* BaGa₄O₇ (C2/c): HSE06 calculated least direct gap 4.25 eV